Calculated properties

Q: What does M08-SO give for orthorhombic Cd2MgSe3 [Immm]?
A: The calculated band gap is 2.89 eV.

Task: estimate the GLLB-SC result for tetragonal Br6Cs2HgPd [I4/mmm] (uniaxially strained by -2% along [100]).
Answer: calculated band gap 2.64 eV